Simulation summary

Calculations on an ordered monolayer of the amine C6H7N (R-NH2 → RNH2*, R = phenyl) on bare Ru(10-10) with BEEF-vdW on rev-vdW-DF2 geometries (remark: this kind of calculation missed its lab check; at one density or more, a ring has leant over, and binds through its carbons) yield a packing density with the lowest energy per molecule (out of 3.49 and 4.36) of 4.36 molecules/nm².
Calculations on an ordered monolayer of the phosphonic acid C6H7O3P (R-PO(OH)2 → RPO3H* + H*, R = phenyl, H* on a surface anion) on bare tetragonal SrTiO3(001), TiO2-ended with BEEF-vdW on rev-vdW-DF2 geometries (remark: this kind of calculation missed its lab check; at one density or more, not every molecule is bonded to the surface; at one density or more, protons moved, so the layer isn't quite the equation's product) yield a packing density with the lowest energy per molecule (out of 2.2, 3.3 and 4.95) of 3.30 molecules/nm².
With BEEF-vdW on rev-vdW-DF2 geometries, we obtain for an ordered monolayer of the phosphonic acid C10H6F17O3P (R-PO(OH)2 → RPO3* + H2, R = 1H,1H,2H,2H-perfluorodecyl) on bare Rh(111) (remark: this kind of calculation missed its lab check) a packing density with the lowest energy per molecule (out of 2.3, 2.68 and 3.22) of 3.22 molecules/nm².
Calculations on an ordered monolayer of the alkyne C10H18 (R-C≡CH → RCC* + ½ H2, R = octyl) on bare Al(111) with optB88-vdW on rev-vdW-DF2 geometries (remark: this kind of calculation missed its lab check) yield a packing density with the lowest energy per molecule (out of 3.63, 4.15 and 4.84) of 4.15 molecules/nm².
With BEEF-vdW on rev-vdW-DF2 geometries, we obtain for an ordered monolayer of the sulfonic acid C8H18O3S (R-SO3H → RSO3* + ½ H2, R = octyl) on clean Ir(111) (remark: this kind of calculation missed its lab check) a packing density with the lowest energy per molecule (out of 3.93, 4.49 and 5.24) of 3.93 molecules/nm².
Calculations on an ordered monolayer of the aminosilane C8H21NSi (O-H* + R-SiMe2(NMe2) → O-SiMe2R* + HNMe2, R = butyl) on hydroxylated wurtzite ZnO(0001), with 5.6 bridging OH per nm² with BEEF-vdW on rev-vdW-DF2 geometries (remark: this kind of calculation missed its lab check; the polar slab has an unscreened field) yield a packing density with the lowest energy per molecule (out of 2.22 and 2.77) of 2.77 molecules/nm².
With rev-vdW-DF2, we obtain for an ordered monolayer of the carboxylic acid C8H8O2 (R-COOH → RCOO* + H*, R = benzyl, H* on a surface anion) on bare GaN(10-10) (remark: this kind of calculation missed its lab check) a packing density with the lowest energy per molecule (out of 2.43, 3.04 and 4.06) of 2.43 molecules/nm².
With r2SCAN+rVV10 on rev-vdW-DF2 geometries, we obtain for an ordered monolayer of the phosphonic acid C6H7O3P (R-PO(OH)2 → RPO3H* + H*, R = phenyl, H* on a surface anion) on bare SnO2(110) in the rutile structure (remark: this kind of calculation missed its lab check; sensitive to the slab's thickness; at one density or more, not every molecule is bonded to the surface; at one density or more, protons moved, so the layer isn't quite the equation's product; at one density or more, a proton has passed between the heads, so the equation gives their average form) a packing density with the lowest energy per molecule (out of 2.33, 3.11 and 4.66) of 2.33 molecules/nm².